DFT results

LAK on r2SCAN geometries predicts that a Ga atom (with a share of the trapped electrons; neighbours O at 1.88, 1.90 and 1.94 Å; nearest metal Ga at 2.41 Å; 4.46 Å from the defect) at interstitial H (charge -1; as a hydroxyl; nearest metals Ga at 2.4 Å, Ga at 2.5 Å, Zn at 2.5 Å, Ga at 2.7 Å and Ga at 2.9 Å) in amorphous oxide of Ga and Zn in the atomic ratio 1:1 (remark: such values missed their lab check; a learned potential made the glass; metals trap two of the electrons, and in HSE06 such forms are almost never as stable as charge +1; includes a lasting rearrangement of the glass) has a C_Q(⁷¹Ga) of -22.1 MHz and a quadrupolar asymmetry parameter ηQ of 0.43.
LAK on r2SCAN geometries predicts that a Ga atom (bonded to 5 O; to 4 O without the defect; 2.40 Å from the defect) at interstitial H (charge -1; as a hydroxyl; nearest metals Ga at 2.4 Å, Zn at 2.8 Å, In at 2.9 Å, Ga at 3.0 Å and Ga at 3.2 Å) in low-density amorphous InGaZnO₄ (5.24 g/cm³) (remark: such values missed their lab check; a learned potential made the glass; it may ionize in a larger cell; metals trap two of the electrons, and in HSE06 such forms are almost never as stable as charge +1; includes a lasting rearrangement of the glass) has a C_Q(⁷¹Ga) of -19.8 MHz.
DFT-r2SCAN predicts that a Ga atom (bonded to 5 O; to 6 O without the defect; 2.22 Å from the defect) at an O vacancy holding one H (charge +1; as H on metal; the missing O was bonded to 4 Ga; nearest metals Ga at 1.8 Å, Ga at 2.1 Å, Ga at 2.2 Å, Ga at 2.3 Å and Ga at 3.4 Å) in amorphous Ga₂O₃ (a-Ga₂O₃) (remark: such values missed their lab check; a learned potential made the glass) has a C_Q(⁷¹Ga) of -17.6 MHz and a quadrupolar asymmetry parameter ηQ of 0.31.
HSE06 on r2SCAN geometries gives a Ga atom (bonded to 4 O; 2.76 Å from the defect) at an O vacancy (charge +2; the missing O was bonded to 3 In and 1 Ga; nearest metals In at 2.1 Å, In at 2.5 Å, In at 2.5 Å, Ga at 2.8 Å and Ga at 3.7 Å) in amorphous In-Ga-Zn oxide (In:Ga:Zn = 3:2:1) (remark: such values missed their lab check; a learned potential made the glass) a C_Q(⁷¹Ga) of -27.3 MHz.
HSE06 on r2SCAN geometries gives a Ga atom (bonded to 4 O; 3.31 Å from the defect) at an O vacancy holding one H (charge -1; as H on metal; the missing O was bonded to 2 In and 1 Ga; nearest metals In at 1.4 Å, In at 1.8 Å, Ga at 2.3 Å, Zn at 3.4 Å and Zn at 3.4 Å) in amorphous In-Ga-Zn oxide (In:Ga:Zn = 1:3:2) (remark: such values missed their lab check; a learned potential made the glass; metals trap two of the electrons, and in HSE06 such forms are almost never as stable as charge +1) a C_Q(⁷¹Ga) of 18.2 MHz.
LAK on r2SCAN geometries predicts that a Ga atom (bonded to 4 O; 3.53 Å from the defect) at an O vacancy holding one H (charge +1; as H on metal; the missing O was bonded to 3 Ga; nearest metals Ga at 1.8 Å, Ga at 2.0 Å, Ga at 2.3 Å, Zn at 3.2 Å and Ga at 3.3 Å) in amorphous Ga-Zn oxide (Ga:Zn = 2:1) (remark: such values missed their lab check; a learned potential made the glass) has a C_Q(⁷¹Ga) of 23.1 MHz.
HSE06 on r2SCAN geometries gives a Ga atom (bonded to 5 O; to 6 O without the defect; 2.48 Å from the defect) at an O vacancy (charge 0; the missing O was bonded to 1 In and 2 Ga; nearest metals In at 1.5 Å, Ga at 1.8 Å, Ga at 2.5 Å, Ga at 3.4 Å and Ga at 3.7 Å) in amorphous oxide of In and Ga in the atomic ratio 1:5 (remark: such values missed their lab check; a learned potential made the glass) a C_Q(⁷¹Ga) of 21.8 MHz.
LAK on r2SCAN geometries gives a Ga atom (bonded to 6 O; 3.61 Å from the defect) at an O vacancy (charge +2; the missing O was bonded to 1 In, 1 Ga and 2 Zn; nearest metals Zn at 2.4 Å, In at 2.4 Å, Zn at 2.6 Å, Ga at 2.8 Å and Ga at 3.6 Å) in amorphous In-Ga-Zn oxide (In:Ga:Zn = 1:1:2) (remark: such values missed their lab check; a learned potential made the glass; includes a lasting rearrangement of the glass) a C_Q(⁷¹Ga) of 14.2 MHz.